Simulation summary

crystal & symmetry & theory & colour CIELAB (L*) & colour CIELAB (a*) & colour CIELAB (b*) & colour CIELAB (C*) \\
\hline
CaGe$_2$Zn$_3$ & C2/m, monoclinic & r²SCAN & 80 & 1 & -2 & 3 \\
Al$_3$Ga$_5$La$_2$ & Ibam, orthorhombic & r²SCAN & 83 & 1 & -1 & 1 \\
CuGa$_4$Mg$_2$Pd & Amm2, orthorhombic & r²SCAN & 82 & 0.00 & -2 & 2 \\
MoFeNi2 & I4/mmm & r²SCAN & 82 & 0.00 & -2 & 2 \\
Au$_3$La$_3$Ni & Imm2, orthorhombic & r²SCAN & 78 & 2 & 2 & 3 \\
AgZn4Ga & F-43m & r²SCAN & 92 & -2 & 1 & 2 \\
LaMn$_4$P$_{12}$ & Im$\bar{3}$, cubic & r²SCAN & 74 & -3 & -2 & 4 \\
Au$_4$Ge$_3$La$_2$Zn & P$\bar{4}$m2, tetragonal & r²SCAN & 77 & 0.00 & 0.00 & 1 \\
Ca$_2$GeIr$_3$ & R$\bar{3}$m, rhombohedral & r²SCAN & 86 & -2 & 7 & 7 \\
Al$_5$PtSc$_6$ & Cmmm, orthorhombic & r²SCAN & 79 & 0.00 & 4 & 4 \\
In$_3$La$_2$Pt$_4$Sn & P$\bar{4}$m2, tetragonal & r²SCAN & 78 & -1 & 13 & 13 \\
LaAgIn6 & Cmmm & r²SCAN & 90 & -1 & 2 & 2 \\
Ge$_2$RhY & Immm, orthorhombic & r²SCAN & 74 & -1 & 0.00 & 1 \\
Ca$_4$NRh & C2/c, monoclinic & r²SCAN & 66 & 7 & 4 & 8 \\
Ca3Co2Ge7 & Cmmm & r²SCAN & 75 & 3 & -3 & 4 \\
Ca$_2$Rh$_{12}$Si$_7$ & P$\bar{3}$, trigonal & r²SCAN & 79 & 0.00 & 4 & 4 \\
BaBi$_2$PdPt & P2$_1$/m, monoclinic & r2SCAN+rVV10 & 71 & 6 & 5 & 8 \\
ScPt6Al & P4/mmm & r²SCAN & 80 & 3 & -6 & 7 \\
Al$_3$Mn & P4$_2$/mnm, tetragonal & r²SCAN & 76 & -1 & 0.00 & 1 \\
As$_3$GaPt$_4$Sr$_2$ & P$\bar{4}$m2, tetragonal & r²SCAN & 76 & -1 & 11 & 11 \\
BaNi$_5$P$_2$ & Immm, orthorhombic & r²SCAN & 76 & -1 & 4 & 5 \\
Cu$_4$LaZn & F$\bar{4}$3m, cubic & r²SCAN & 83 & -2 & 6 & 6 \\
CaIn$_3$ & I4/mmm, tetragonal & r²SCAN & 90 & -1 & 3 & 3 \\
Co$_5$Fe$_3$ & R$\bar{3}$m, rhombohedral & r²SCAN & 77 & 3 & 1 & 3 \\